Computed values

HSE06 on r2SCAN+rVV10 geometries gives an α-In2Se3-type monolayer of In2O3 (relaxed from a polar start, fourfold metal below and sixfold above) (remark: not checked against measurements; the polar form has no barrier to reversal; another form is lower than the polar one) an out-of-plane dipole moment per unit area P_2D (positive upward) of -24.58 pC/m and a V(top vacuum) − V(bottom vacuum) of -2.776 V.